Zr2W2C3 (space group R-3m), (11-20) surface, 4.7 Å film by HSE06 => workfunction 3.5 eV
ordered Ba0.5Sr0.5TlI3 (space group R3) by SevenNet-l3i5 (machine-learned potential) => elastic constant C44 3.51 GPa, isotropic Poisson ratio (VRH) 0.416, longitudinal sound velocity v_l (polycrystalline) 1.879 km s⁻¹, polycrystalline transverse sound velocity 0.712 km s⁻¹, Θ_D (elastic) 64.74 K
zinc tin arsenide Zn2SnAs3 (space group Cc) by PET-MAD-S 1.6 (machine-learned potential) => volume 24 A^3/atom
zinc tin oxide ZnSnO3 (space group R32) by r²SCAN => ΔH_f -1.7 eV atom⁻¹
Cu3AsS4 (space group P-43m), vanadium-for-As substitution, substituted fraction x = 1/4 by TM (remark: doubtful: the average over energy may be far from the value at the Fermi level itself, and can even change the other way) => electronic DOS in a window of about ±0.4 eV centered on the Fermi energy 0.373 states/eV per atom
palladium tungsten phosphide PdWP2 (space group P63/mmc), S-for-P substitution (SP), substituted fraction x = 1/16 by SG4 => substitution energy 0.1 eV
InGaTe3 (space group P21/c), (001) surface, 11.0 Å film by r²SCAN => electron affinity 4.2 eV
intermetallic Mg6Pd2Zn (space group P-3m1), (11-20)-oriented surface, 9.2 Å thick film by HISS => calculated E_g 0.0 eV
titanium rhodium phosphide TiRhP (space group P-62m), (10-10)-oriented surface, 10.8 Å thick film by vdW-DF-cx => electronic DOS in a window of about ±0.2 eV centered on the Fermi energy 0.944 states/eV per atom
yttrium copper silicide YCuSi (space group P4/nmm), neutral vacancy on the Si sublattice (VSi), 24-site supercell by r²SCAN+SOC => electronic DOS in a window of about ±0.4 eV centered on the Fermi energy 0.442 states/eV per atom
intermetallic NbRu2Fe (space group Fm-3m), neutral vacancy on the Ru sublattice (VRu), 32-site supercell by PBEsol => electronic DOS in a window of about ±0.4 eV centered on the Fermi energy 0.779 states/eV per atom, spin polarization ratio near the Fermi energy -17.53 %, total magnetic moment per cell 34.6 μB, maximum local spin moment 3.207 μB
intermetallic Pd6AuSn12 (space group R-3), neutral vacancy on the Pd sublattice (VPd), 38-site supercell by r²SCAN => average displacement of first-nearest-neighbor atoms away from the defect site -0.175 Å, greatest distance moved by any host atom 0.980 Å